Simulation summary

With PBE0-D3(BJ)//ωB97X-D3(BJ), we obtain for the gas-phase dissociative electron attachment e⁻ + Nb(NtBu)F → NbF + NtBu⁻ (remark: not checked against measurements) a minimum energy thermochemically required for the reaction at 0 K of 5.00 eV.